Simulation summary

* HfNiAl (P-62m): DFT (LDA) (remark: doubtful: it includes the strain energy of another functional's geometry) formation energy -0.7 eV/atom
* SnGeSeTe (Pm): r²SCAN+rVV10 formation energy -0.2 eV/atom
* Ge4SSeTe2 (Pm): DFT (LDA) (remark: doubtful: it includes the strain energy of another functional's geometry) formation energy -0.1 eV/atom
* Al3Ni (Pm-3m): MACE-MPA-0 (machine-learned potential) formation energy -0.2 eV/atom; vs measured: Al3Ni (ε, Pnma): formation enthalpy = -152 kJ/mol (298 K)
* TiTaAl4 (Amm2): DFT-PBEsol formation energy -0.3 eV/atom
* Ge4TeSe3 (R3m): SCAN (remark: doubtful: it includes the strain energy of another functional's geometry) formation energy -0.1 eV/atom
* Ti8Al2C3N3 (P3m1): DFT-PBEsol (remark: doubtful: it includes the strain energy of another functional's geometry) formation energy -1.2 eV/atom
* Ti4TeS3 (P-6m2): DFT-PBEsol formation energy -1.3 eV/atom